First-principles data

compound; space group; system; method; remark; result
cubic Y2O3; Ia-3; Zr on Y's site next to interstitial H, charge -1, spin 1/2, on the Y site with 6 O at a mean 2.28 Å, about C1 symmetry, nucleus: Zr with 6 O at 2.15 to 2.26 Å, part of the defect and with the most spin; DD-PBE0 on HSE06 geometries; "hardly checked against measurements for such a metal; the orbital term is left out, and may be large; the isotropic part lacks core polarization"; axial hyperfine parameter b of ⁹¹Zr (defined by A∥ = a + 2b) -9.88 MHz
Si3Ge (P-4m2) with As on 1.04% of the Si sites (3.8×10²⁰ cm⁻³); -; ordered alloy, periodic array of neutral dopants, site beside 2 Si and 2 Ge, at the undoped r2SCAN lattice, site symmetry mm2, no spin-orbit coupling; HSE06 on r²SCAN geometries; "not checked against measurements; another form is close in energy, and other methods may prefer it"; electron–dopant scattering potential (rms matrix element × cell volume) for states 0.57 Å⁻¹ apart and 0.21 eV from the band edge 18 eV Å³
amorphous In-Ga oxide (In:Ga = 2:1); -; O atom (neighbours Ga at 1.95 Å (which has 5 O), In at 2.13 Å (6 O), In at 2.16 Å (6 O), In at 2.22 Å (6 O)), defect-free, quenched sample 7; r²SCAN ΔSCF; "not checked against measurements; a learned potential made the glass"; O 1s BE shift vs. mean O BE of the defect-free film 0.19 eV
α-cristobalite SiO₂(101) at a hydroxyl coverage of 4.9 nm⁻² (one OH per silanol Si); -; "reaction O-WF5* + MeNH2 → O-WF4(NHMe)* + HF (co-reactant's ligand exchange; following O-H* + WF6 → O-WF5* + HF; the grafted W is bonded to one O of the surface), simulation cell of area 1.63 nm²"; transition-state theory on rev-vdW-DF2//r²SCAN+rVV10; "r2SCAN+rVV10 missed its lab check on barriers; a higher saddle may lie on the way"; "log10(k/s⁻¹) from the adsorbed state at 300 °C 6.3; log10(k/s⁻¹) from the adsorbed state at 400 °C 7.5"
gaseous Fe(chd)(CO)3; -; name: tricarbonyl(1,3-cyclohexadiene)iron; binary-encounter-Bethe (BEB) theory on Hartree-Fock orbitals with an ωB97M-V threshold; "not checked against measurements; its ionization threshold is unsure"; "8 eV total electron ionisation (EI) cross-section 0.0293 Å²; 10 eV total electron ionisation (EI) cross-section 0.494 Å²; 12 eV total electron ionisation (EI) cross-section 1.13 Å²; 15 eV total electron ionisation (EI) cross-section 2.60 Å²; 20 eV total electron ionisation (EI) cross-section 6.23 Å²; 30 eV total electron ionisation (EI) cross-section 13.4 Å²"
aqueous reaction of H₃PO₄ with SiF₃–N(SiH₃)₂ (a molecular model of silicon nitride) to cleave the Si–N linkage; -; explicit solvation by 6 further H2O, 1 mol dm⁻³ etchant, by an associative mechanism; LC-ωPBE-D3(BJ)/SMD//B3LYP-D4; this method missed its lab check; Gibbs free energy change from the separated reactants to the product complex at 25 °C -10.5 kJ mol⁻¹
water-solvated [Cd(C₅H₇O₂)(OH)(H₂O)₂] complex; -; "distorted trigonal bipyramidal, singlet, ligand bound by 2 carbonyl O; ligand, in any protonation state: acetylacetonate"; ωB97M-V/SMD//B3LYP-D4 with no outer waters; -; "E(HOMO) -8.650 eV; lowest unoccupied molecular orbital (LUMO) energy (state may be diffuse) 0.553 eV; ΔG_solv (implicit solvent) -140.4 kJ mol⁻¹; dipole moment μ 11.33 D"
amorphous oxide of In and Ga in the atomic ratio 1:5; -; "In atom (bonded to 5 O; 3.68 Å from the defect) at an O vacancy holding one H (charge -1; as H on metal; the missing O was bonded to 3 Ga; nearest metals Ga at 1.8 Å, Ga at 1.8 Å, Ga at 2.0 Å, Ga at 3.3 Å and Ga at 3.6 Å)"; LAK on r²SCAN geometries; "such values missed their lab check, which had only other elements; a learned potential made the glass; metals trap two of the electrons, and in HSE06 such forms are almost never as stable as charge +1"; indium-115 quadrupolar coupling C_Q -273 MHz